DFT results

Mn4Pd4BiSb3 (space group #215) / DFT-PBEsol / magnetic moment 1.35 Bohr magnetons per atom